Simulation summary

* Cr2TaNbC4 (space group R-3m), Zr substituting for Nb, 1 in 4: PBEsol+DMFT long-time d-shell moment in the paramagnet (maximum over sites) 1.102 μ_B, largest instantaneous d-shell magnetic moment 2.154 μ_B
* AlMn2 (space group No. 69): PBEsol+DMFT long-time d-shell moment in the paramagnet (maximum over sites) 0.356 μ_B, largest instantaneous d-shell magnetic moment 2.005 μ_B, quasiparticle mass enhancement 1/Z 1.472
* F6Mn2Sn(11-20) surface (space group No. 162), 8.3 Å film: PBEsol+DMFT long-time d-shell moment in the paramagnet (maximum over sites) 4.918 μ_B, largest instantaneous d-shell magnetic moment 4.926 μ_B
* C4FeMn3 (space group No. 25): PBEsol+DMFT long-time d-shell moment in the paramagnet (maximum over sites) 1.102 μ_B, largest instantaneous d-shell magnetic moment 2.181 μ_B, quasiparticle mass enhancement 1/Z 2.319
* FePd6Al (space group P4/mmm): PBEsol+DMFT long-time d-shell moment in the paramagnet (maximum over sites) 2.918 μ_B, largest instantaneous d-shell magnetic moment 3.032 μ_B
* Mn2GeSe4 (space group I-42m), (101) surface, 5.1 Å film: PBEsol+DMFT (remark: not the ground state) long-time d-shell moment in the paramagnet (maximum over sites) 4.789 μ_B, largest instantaneous d-shell magnetic moment 4.812 μ_B
* AsCrTi(10-10) surface (space group No. 189), 5.7 Å film: PBEsol+DMFT long-time d-shell moment in the paramagnet (maximum over sites) 2.932 μ_B, largest instantaneous d-shell magnetic moment 3.349 μ_B
* Co7Ge6Ti4 (space group No. 229), Sb incorporated on the Ge sublattice (SbGe), 16.7% Sb: PBEsol+DMFT long-time d-shell moment in the paramagnet (maximum over sites) 0.234 μ_B, largest instantaneous d-shell magnetic moment 1.619 μ_B
* HfFe4Ge2 (space group P42/mnm), (100) surface, 10.4 Å film: PBEsol+DMFT long-time d-shell moment in the paramagnet (maximum over sites) 2.727 μ_B, largest instantaneous d-shell magnetic moment 2.887 μ_B
* Ba3NiO9Sb2 (space group No. 164), neutral Cu interstitial defect (Cu(i)), 30-atom cell: PBEsol+DMFT long-time d-shell moment in the paramagnet (maximum over sites) 1.852 μ_B, largest instantaneous d-shell magnetic moment 1.893 μ_B
* MnPt3 (space group P63/mmc), (0001) surface, 6.7 Å film: PBEsol+DMFT long-time d-shell moment in the paramagnet (maximum over sites) 4.122 μ_B, largest instantaneous d-shell magnetic moment 4.202 μ_B
* MnTe6Ti2 (space group No. 164), neutral antisite Ti on the Mn sublattice (TiMn), 36-atom cell: PBEsol+DMFT long-time d-shell moment in the paramagnet (maximum over sites) 3.178 μ_B, largest instantaneous d-shell magnetic moment 3.397 μ_B
* SbTi3 (space group No. 139), Si incorporated on the Sb sublattice (SiSb), 1 in 9: PBEsol+DMFT long-time d-shell moment in the paramagnet (maximum over sites) 0.579 μ_B, largest instantaneous d-shell magnetic moment 1.741 μ_B
* CaFeSbO5 (space group C2/c): PBEsol+DMFT long-time d-shell moment in the paramagnet (maximum over sites) 4.665 μ_B, largest instantaneous d-shell magnetic moment 4.696 μ_B
* CoHfInPt (space group No. 160), Hg incorporated on the In sublattice (HgIn), 1 in 8: PBEsol+DMFT long-time d-shell moment in the paramagnet (maximum over sites) 1.237 μ_B, largest instantaneous d-shell magnetic moment 1.667 μ_B
* B20 AlPt (space group No. 198), Mn incorporated on the Pt sublattice (MnPt), 1 in 16: PBEsol+DMFT long-time d-shell moment in the paramagnet (maximum over sites) 3.321 μ_B, largest instantaneous d-shell magnetic moment 3.485 μ_B
* AlCNb (space group No. 129), neutral Nb monovacancy (VNb), 48-atom cell: PBEsol+DMFT long-time d-shell moment in the paramagnet (maximum over sites) 0.090 μ_B, largest instantaneous d-shell magnetic moment 1.671 μ_B
* Co4Ga3Mn (space group No. 166): PBEsol+DMFT long-time d-shell moment in the paramagnet (maximum over sites) 3.341 μ_B, largest instantaneous d-shell magnetic moment 3.539 μ_B
* TaPd2 (space group I4/mmm), (001) surface, 4.2 Å film: PBEsol+DMFT long-time d-shell moment in the paramagnet (maximum over sites) 0.023 μ_B, largest instantaneous d-shell magnetic moment 0.819 μ_B, quasiparticle mass enhancement 1/Z 1.022
* Co6ScTi5 (space group No. 12): PBEsol+DMFT long-time d-shell moment in the paramagnet (maximum over sites) 0.449 μ_B, largest instantaneous d-shell magnetic moment 1.624 μ_B
* CoITe (space group No. 59), freestanding sheet, 3 layers: PBEsol+DMFT long-time d-shell moment in the paramagnet (maximum over sites) 0.208 μ_B, largest instantaneous d-shell magnetic moment 1.357 μ_B, quasiparticle mass enhancement 1/Z 1.559
* Ge2Ti2V(100) surface (space group No. 127), 9.8 Å film: PBEsol+DMFT long-time d-shell moment in the paramagnet (maximum over sites) 1.932 μ_B, largest instantaneous d-shell magnetic moment 2.622 μ_B
* chalcopyrite MgSiP2 (space group I-42d), Rh substituting for Si, 1 in 10: PBEsol+DMFT long-time d-shell moment in the paramagnet (maximum over sites) 0.251 μ_B, largest instantaneous d-shell magnetic moment 1.178 μ_B
* PdTe6V2 (space group No. 12), freestanding sheet, 2 layers: PBEsol+DMFT long-time d-shell moment in the paramagnet (maximum over sites) 1.377 μ_B, largest instantaneous d-shell magnetic moment 2.261 μ_B, quasiparticle mass enhancement 1/Z 2.431